First-principles data

- α-cristobalite SiO2(101) with 4.9 Q3 silanols (single Si-OH) per nm², reaction O-VO(OiPr)2* + H2O → O-VO(OH)(OiPr)* + iPrOH (co-reactant's ligand exchange; following O-H* + VO(OiPr)3 → O-VO(OiPr)2* + iPrOH; the grafted V is bonded to one O of the surface), 1.63 nm² cell: HSE06-D3(BJ)//r2SCAN+rVV10 (remark: not checked against measurements; the reference surface relaxed to a lower form) adsorption energy of the reactant before it reacts (negative values mean binding) -0.69 eV, reaction energy after desorption of the gaseous product, relative to the separated reactants 0.33 eV, reaction energy ΔE, separated reactants → separated products, at the most favorable site found 0.28 eV, energy change from separated reactants to products still adsorbed on the surface -0.50 eV, product desorption energy 0.84 eV